Simulation summary

The (100) surface of Al3Ag5 [C2/m] (film thickness 9.2 Å) was studied in EAM (force field), where its surface energy equals 1.09 J m-2.
The (110) surface of Sn2BaO3 [C2/c] (film thickness 5.0 Å) was studied in r²SCAN, where its computed band gap Eg equals 2.19 eV.
Within HISS, the (110) surface of Fr2RbLuF6 [Fm-3m] (13.6 Å film) is found to have a computed smallest direct gap of 7.822 eV.
Within HSEsol, the (001) surface of TaNb2W8 [C2/m] (13.7 Å film) is found to have a work function φ of 3.88 eV.
Cd substituting for Ga in Zr5Co2Ga [I4/mcm] (1 in 4) was studied in PET-MAD-S 1.6 (machine-learned potential) (remark: doubtful: it relaxed to a cell whose proportions differ from the given one's by over 8%), where its substitution energy equals 1.18 eV.
Within r²SCAN, a neutral missing antimony atom (site 1 of 2) in Sn4Sb3Te [Cmmm] (32 atoms per supercell) is found to have an electronic density of states near the Fermi level (within about 0.4 eV) of 0.447 states/eV per atom.
Within M06-HF, a neutral C interstitial in SnSi7C8 [C2] (48-atom cell) (remark: doubtful) is found to have a computed widest band gap in the vicinity of the Fermi level of 5.910 eV.
Within DFT-LDA, the (001) surface of Li4SeO5 [C2/c] (film thickness 7.8 Å) is found to have a conduction band minimum below the vacuum level of 2.76 eV.